First-principles data

When a neutral Mo vacancy defect (VMo) in D022 MoNi3 (36-atom cell) is calculated with DFT-LDA, the density of states within about 0.4 eV of the Fermi energy is 0.812 states/eV per atom.
We ran GGA-PBEsol on a neutral Po vacancy in K2Po [Fm-3m] (24-atom cell, Po-rich) and found that its defect formation energy is 3.10 eV.
We ran HISS on a neutral Sr vacancy defect (VSr) in SrMg2Sn4 [P-1, No. 2] (28-atom cell) and found that its density of states within about 0.4 eV of the Fermi energy is 0.291 states/eV per atom.
We ran r2SCAN meta-GGA on C incorporated on the N sublattice (CN) (next to 1 Ti and 5 Zr) in ordered Zr0.75Ti0.25N [P-1, No. 2] (1 in 16) and found that its density of states within about 0.4 eV of the Fermi energy is 0.368 states/eV per atom.
We ran rVV10 on As incorporated on the Te sublattice (AsTe) (3-fold site) in AgTe3I [Pmna, No. 53] (1 in 24) (remark: doubtful: it includes the strain energy of another functional's geometry) and found that its ΔE_sub is 0.60 eV.
We ran r2SCAN meta-GGA on Sr incorporated on the Ba sublattice (SrBa) (site 2 of 2) in Ba3Hf2BiO9 [P-3, No. 147] (1 in 9) and found that its ΔE_sub is 0.35 eV.
When Ta3MoC2 [P3m1] is calculated with DFT-LDA, the density of states within about 0.4 eV of the Fermi energy is 0.344 states/eV per atom.
We ran rev-vdW-DF2 on Ru6GaGe [P-6m2] and found that its volume per atom is 14.1 Å^3/atom.